Simulation summary

BaCo2(P2O7)2 (P-1) by r2SCAN+U -> net spin moment 0.0 Bohr magnetons per atom